Calculated properties

At the r2SCAN level, MoCrIr<sub>6</sub> [P-6m2] shows a cell volume per atom of 14.1 Å³/atom.
According to HSE06, ScAuGe [P-6m2] has a computed E<sub>g</sub> (with SOC) of 0.00 eV.